According to B3LYP, Rb4NaGeO3N2H3 in P-1 has a computed bandgap energy of 3.17 eV.